Calculated properties

Compound & Symmetry & System & Functional & Remark & Result \\
\hline
CdSbO$_2$Cl(010) surface & P2$_1$/m & slab thickness = 12.0 Å & vdW-DF3-opt1 & - & E$_{vac}$ − E$_{VBM}$ 6.19 eV \\
Ta$_4$Nb$_3$W$_3$ intermetallic & Amm2 & - & PBEsol & - & cell volume per atom 16.9 Å³/atom \\
platinum silver boride Pt$_2$AgB & P2$_1$/m & (100) face, slab thickness = 11.2 Å & AM05 & - & vacuum work function 4.98 eV \\
Hf$_2$Zr$_2$Se$_5$Te$_3$ & P3m1 & neutral point defect $\mathrm{Hf_{Zr}}$ (site 1 of 2), supercell size: 36 atoms & rev-vdW-DF2 & - & N(E) within ~0.4 eV of E$_F$ 0.267 states/eV per atom \\
Sc2GaAl3N6 & P4mm & - & r2SCAN & - & lattice parameter a 3.021 Å; c-axis lattice parameter 12.65 Å \\
Sb$_2$AsS$_2$ & C2/m & point defect $\mathrm{Al_{Sb}}$ (3-fold site), substitution level 1/12 & r²SCAN+D3(BJ) & - & lattice parameter a 10.88 Å; cell length b 3.955 Å; c-axis lattice parameter 12.13 Å; average distance from the impurity site to the 3 nearest atoms 2.456 Å; atomic volume change ΔΩ/Ω$_0$ -2.182 % \\
scandium zirconium titanium phosphide ScZrTi$_2$P$_2$ & I4mm & point defect $\mathrm{B_{P}}$ (next to 4 Sc, 4 Ti and 1 Zr), substitution level 1/10 & r²SCAN+SOC & doubtful: it includes the strain energy of another functional's geometry & substitution energy E$_{sub}$ 3.08 eV \\
Y$_4$AsSe$_3$ & Cmmm & - & SCAN+rVV10 & - & N(E) within ~0.4 eV of E$_F$ 0.396 states/eV per atom \\
Ba2MgPtO6 & Fm-3m & - & r²SCAN+SOC & - & N(E) within ~0.4 eV of E$_F$ 0.552 states/eV per atom \\
LaCeIr$_2$Ga$_6$ intermetallic & Amm2 & - & HSE06 & doubtful: it includes the strain energy of another functional's geometry & formation enthalpy -0.73 eV atom⁻¹ \\
hafnium nickel silicide HfNi$_2$Si$_2$ & I4/mmm & point defect $\mathrm{Sn_{Si}}$, substitution level 1/10 & BEEF-vdW & - & N(E) within ~0.4 eV of E$_F$ 0.561 states/eV per atom \\
MgSnP$_2$O$_8$ & C2/m & point defect $\mathrm{Pb_{Sn}}$, substitution level 1/4 & PBEsol & doubtful & calculated largest energy gap near the Fermi level 1.808 eV \\
TaCo intermetallic & Cmcm & (110) face, slab thickness = 8.5 Å & r²SCAN+SOC & doubtful: it includes the strain energy of another functional's geometry & surface energy per unit area 2.79 J m⁻² \\
barium yttrium platinum phosphide BaYPt$_2$P$_2$ & P$\bar{3}$m1 & - & PBEsol & - & formation enthalpy -1.26 eV atom⁻¹ \\
CdSiP2 & I-42d & Bi substituting for Cd, 1 in 10 & r2SCAN & - & substitution energy E$_{sub}$ 2.55 eV \\
Ti2Mo2S5Te3 & P3m1 & neutral S vacancy (site 3 of 5), 36-atom cell, from the pure elements & r²SCAN+SOC & doubtful: it includes the strain energy of another functional's geometry & formation enthalpy 1.03 eV \\
potassium lithium thorium sulfide K$_2$Li$_2$ThS$_4$ & C2/m & point defect $\mathrm{Ba_{K}}$, substitution level 1/8 & r²SCAN+rVV10 & doubtful: the moment doesn't fit the electron count, so bands are partly filled on this k-mesh & total spin moment m$_s$ of the cell 0.556 Bohr magnetons; maximum local spin moment 0.097 Bohr magnetons \\
Hf2NiAsP & P63/mmc & Ag substituting for Ni, 1 in 6 & MACE-MPA-0 (machine-learned potential) & - & substitution energy E$_{sub}$ 3.05 eV \\
AuCuTeSe$_3$ & P2$_1$/m & point defect $\mathrm{Sb_{Te}}$, substitution level 1/4 & optB88-vdW & doubtful: it includes the strain energy of another functional's geometry & substitution energy E$_{sub}$ 0.65 eV \\
In2CuGa & P4/mmm & - & HSE06 & doubtful: it includes the strain energy of another functional's geometry & ΔH$_{mix}$ relative to In$_3$Ga (Pm$\bar{3}$m) and Cu$_3$Ga (Pm$\bar{3}$m) 143.8 meV atom⁻¹ \\
indium aluminum telluride In$_2$AlTe$_4$ & I$\bar{4}$2m & (101) face, slab thickness = 11.3 Å & r2SCAN & - & electron affinity χ 4.74 eV \\
Ru$_3$Pd$_3$Al$_4$Ga$_2$ intermetallic & C2/m & - & PBEsol & - & N(E) within ~0.4 eV of E$_F$ 0.248 states/eV per atom; ΔH$_{mix}$ relative to RuPdGa$_2$ (P4/mmm) and RuPdAl$_2$ (P4/mmm) -0.046 meV atom⁻¹ \\
copper aluminum sulfide Cu$_3$AlS$_4$ & I$\bar{4}$2m & - & HSEsol & - & N(E) within ~0.4 eV of E$_F$ 0.499 states/eV per atom \\
titanium molybdenum carbide Ti$_4$MoC$_5$ & R$\bar{3}$m & point defect $\mathrm{Si_{C}}$ (site 1 of 3), substitution level 1/20 & PBEsol & - & N(E) within ~0.4 eV of E$_F$ 0.298 states/eV per atom \\